{"compound": "the first transition state in the aqueous oxidation of the Ge-Si bond of GeH-Si at a corner of a ten-atom cage cut from silicon and capped with H, as on a (111) face, with Si elsewhere (a cluster model of SiGe) by H2O2", "system": "3 further explicit waters, etchant at 1 mol/L, multistep oxidation; at this point: Si-O forms and 2 H transfers", "method": "ωB97M-V/SMD//B3LYP-D4", "Ge(central)–Si(leaving) Wiberg index": 0.70, "intrinsic atomic orbital (IAO) charge on the Ge center [e]": -0.24, "IAO atomic charge on the departing Si atom [e]": 0.55}